Computed values

C at the Σ5 (310)[001] symmetric tilt grain boundary in bcc W, one solute atom per 0.79 nm² by PBEsol (remark: only its sign in r2SCAN was checked against measurements) => Rice-Wang ΔW_sep per solute, most favorable free-surface site on either side of the fracture (< 0 embrittling) -0.35 eV
a-Si3N4 slab terminated by NH2 (4.3 nm⁻²) and NH (4.3 nm⁻²), reaction N-H* + MoO2Cl2 → N-MoO2Cl* + HCl at a full inhibitor layer of methanesulfonic acid (bound by MeSO3H + NH2* → CH3SO3* + NH3; 3.4 per nm²), less one molecule per cell,, 1.16 nm² slab cell, gas phase at 10 Pa by transition-state theory on optB88-vdW//r²SCAN+rVV10 (remark: not checked against measurements; its edge-sharing tetrahedra may be unusually reactive; one patch of a glass that a learned potential made; the slab has a lower form; with estimated vibrations) => log10 of the site-normalised net rate (s⁻¹) at 250 °C, parallel reactions not considered -5.1, log10 of the site-normalised net rate (s⁻¹) at 400 °C, parallel reactions not considered -4.3, log10 of the site-normalised net rate (s⁻¹) at 550 °C, parallel reactions not considered -3.6
D022 tantalum trialuminide, D0_22 structure by LAK (remark: not checked against measurements) => product of bulk resistivity and electron mean free path for current along a, with constant mean free path 60.6 ×10⁻¹⁶ Ω m², c-axis ρ₀λ figure of merit in the constant-mean-free-path approximation 44.4 ×10⁻¹⁶ Ω m², ρλ averaged over directions at constant λ 54.0 ×10⁻¹⁶ Ω m²
Lu4Ru7Ge6 [Im-3m, cubic], structure optimized with r2SCAN by r²SCAN + SOC => average Fermi velocity 2.39 ×10⁵ m/s